First-principles data

wz-AlN:Ca,Si with 16.7% Ca and 16.7% Si as percentages of all cation sites, (0001) film at 0% biaxial strain, one quasi-random Al32Ca8Si8N48 cell, single domain / r2SCAN (remark: the same calculation in r2SCAN+rVV10 missed its lab check) / effective thin-film piezoelectric coefficient d33,f (substrate-clamped, along the surface normal) 2.95 pm/V
polar Pca2₁ HfO₂ containing Ba on 3.12% of cation sites together with compensating O-site vacancies on 1.56% of O sites, (001) film at +1% biaxial strain, one quasi-random Hf31BaO63 cell, single domain, axis 1 the long one and 3 along the polarization as counted from fluorite / PBEsol (remark: not checked against measurements) / effective thin-film piezoelectric coefficient d33,f (substrate-clamped, along the surface normal) -4.72 pm/V